[HSE06] CaMnF6 [No. 148]: calculated energy gap = 5.58 eV